Calculated properties

r²SCAN run on orthorhombic Au4Pb3 in Cmcm, (130)-oriented surface (remark: perhaps lowered by a distortion) finished: surface energy = 0.45 J/m²
r²SCAN run on orthorhombic SrLa4Ni6In11 in Cmmm finished: resistivity at 300 K of a square wire 8 nm wide in r2SCAN, with any correction for spin-orbit coupling = 38.9 μΩ cm, Drude lifetime of the electrons at 300 K = 19.3 fs, phonon-limited resistivity at 77 K by Ziman's formula in r2SCAN, with any correction for spin-orbit coupling = 9.63 μΩ cm, plasma energy in r2SCAN = 2.25 eV, rise of the phonon-limited resistivity with temperature at 300 K in r2SCAN, with any correction for spin-orbit coupling = 0.348 % per K, ratio of the highest to the lowest resistivity by direction in r2SCAN, with any correction for spin-orbit coupling = 4.77
r2SCAN+rVV10 run on trigonal Pt8Au in P-3m1 finished: bulk modulus = 264 GPa
DD-r2SCANH run on zinc-blende BeS in F-43m finished: excess of the least direct gap over the band gap by DD-r2SCANH = 2.78 eV
r²SCAN run on BaSn3O4 in P-62c finished: electronic permittivity by r2SCAN = 5.49
r²SCAN run on monoclinic AgZnGaS3 in Cm, (31-1)-oriented surface finished: surface energy = 0.55 J/m²
r²SCAN run on monoclinic Ag2HgSiTe2Se2 in C2, (11-1)-oriented surface finished: surface energy = 0.18 J/m²
r²SCAN run on orthorhombic Ba2YCu2CoO7 in Pmmm, (001)-oriented surface finished: surface energy = 0.93 J/m²
r²SCAN run on tetragonal Li5Ca3Zn2 in P4/mbm finished: magnetic moment = 0.00 μB per atom
r²SCAN run on cubic Cd6GeO8 in Fm-3m finished: formation energy = -1.38 eV per atom
r2SCAN+rVV10 run on rhombohedral Ca2Al3Ge in R-3m finished: shear modulus = 47 GPa, Young's modulus = 114 GPa
r²SCAN run on rhombohedral Gd3InO6 in R-3, (12-32)-oriented surface finished: surface energy = 1.34 J/m²
HSE run on orthorhombic RbAuSe in Cmcm finished: calculated least direct gap = 2.99 eV
isotropic Eliashberg theory in r2SCAN run on tetragonal ordered Hf0.5Zr2.5Zn2 in P4/mmm finished: superconducting temperature by isotropic Eliashberg theory in r2SCAN = 2.2 K
r²SCAN run on orthorhombic BiGe4Te5 in Immm finished: density = 6.73 g/cm³, energy above competing phases = 146 meV/atom, cohesive energy = 2.89 eV/atom, states at Fermi level = 0.36 per eV per atom
r²SCAN run on rhombohedral Sr2CuGa in R3m (remark: the magnetic order is undecided) finished: magnetic moment = 0.06 μB per atom